DFT results

Formula & Space group & System & expt. & Theory & Remark & Surface formation energy [J/m^2] \\
\hline
FePt2Ni & Pmmm & (110) surface, 6.5 Å film & - & PET-OMat-S (machine-learned potential) & - & 1.74 \\
FeB-type YNi & Pnma & (010) surface, 4.1 Å film & - & SevenNet-0 (machine-learned potential) & - & 0.97 \\
GeSi₄C (010) surface & No. 44 & 5.5 Å film & - & PET-OMat-S (machine-learned potential) & - & 1.33 \\
alpha-BeO (112̄0) surface & - & 10.8 Å film & - & PBEsol & - & 1.59 \\
InGaSb₂ (indium gallium antimonide) & No. 156 & (112̄0) slab, 4.5 Å film & - & PET-MAD-S 1.6 (machine-learned potential) & - & 0.39 \\
Fe₂GaN₃ (iron gallium nitride) & No. 44 & (010) slab, 4.7 Å film & - & PBE & doubtful & 1.26 \\
Ni₂GeSi (010) surface & No. 11 & 6.7 Å film & - & PET-OMat-S (machine-learned potential) & - & 1.50 \\
ZrSiC2 & R3m & (11-20) surface, 4.9 Å film & - & r2SCAN & - & 1.70 \\
Nb (001) surface & No. 229 & 4.9 Å film & Nb (Im-3m): mean surface energy = 2.1 J/m² (high temperature, near melting point) & PBE & doubtful: it includes the strain energy of another functional's geometry & 2.26 \\
Pb₃HgSeTe₃ (010) surface & No. 38 & 18.2 Å film & - & PBE & doubtful: it includes the strain energy of another functional's geometry & 0.33 \\
Ta-Nb-Ru compound TaNbRu₂ & No. 123 & (110) slab, 4.3 Å film & - & PBE & - & 2.30 \\
rock-salt MgS (001) surface & - & 12.9 Å film & - & PBE & doubtful: it includes the strain energy of another functional's geometry & 0.38 \\
TaW2CN2 & Amm2 & (010) surface, 13.2 Å film & - & r2SCAN+rVV10 & doubtful: it includes the strain energy of another functional's geometry & 2.97 \\
MnP-type WP (100) surface & - & 11.5 Å film & - & SevenNet-0 (machine-learned potential) & - & 1.65 \\
Mg₂Zn₂S₃Se (112̄0) surface & No. 156 & 9.8 Å film & - & PBEsol & - & 0.51 \\
In₂Ga₂P₃As (112̄0) surface & No. 160 & 8.2 Å film & - & PBE & - & 0.50 \\
InGa₂AlP₄ (indium gallium aluminum phosphide) & No. 8 & (010) slab, 7.8 Å film & - & PBEsol & - & 0.72 \\
pyrite-type ZnS₂ (001) surface & - & 6.0 Å film & - & PBE & - & 0.13 \\
Al₂NP (112̄0) surface & No. 156 & 5.2 Å film & - & r2SCAN & doubtful: it includes the strain energy of another functional's geometry & 0.81 \\
vacancy-ordered double perovskite Cs2TeCl6 & Fm-3m & (111) surface, 18.7 Å film & - & PBEsol & doubtful: it includes the strain energy of another functional's geometry & 0.07 \\
Cr-Ru-Cu-In compound CrRuCuIn & No. 99 & (110) slab, 6.8 Å film & - & PET-OMat-S (machine-learned potential) & not the ground state & 1.28 \\
alpha-cristobalite SiO2 & P41212 & (001) surface, 7.1 Å film & SiO2 (amorphous): mean surface energy = 0.259 J/m² (296 K, heat of solution) & Vashishta (force field) & - & 0.32 \\
HfZrN (hafnium zirconium nitride) & No. 31 & (100) slab, 4.9 Å film & - & PBEsol & - & 2.47 \\
Ga4AlP5 & Imm2 & (100) surface, 7.8 Å film & - & LDA & doubtful: it includes the strain energy of another functional's geometry & 1.04 \\